Simulation summary

Ge3Si3N8 [R3], neutral N vacancy (next to 3 Si), 28-atom cell, from the pure elements by LDA (remark: doubtful: it includes the strain energy of another functional's geometry) -> defect formation energy 6.13 eV
Ta2MoCo(110) slab [Fm-3m], film thickness 6.7 Å by LDA -> calculated band gap 0.00 eV
Pb2SeS [P4/mmm] by r²SCAN -> bulk modulus 56 GPa
WGeSi(100) slab [Cmmm], film thickness 9.3 Å by r²SCAN -> density of states within about 0.2 eV of the Fermi level 0.509 states/eV per atom